formula; symmetry; method; calculated Eg [eV]
monoclinic In₃AlHg₂Se₈; C2, No. 5; PBEsol; 0.7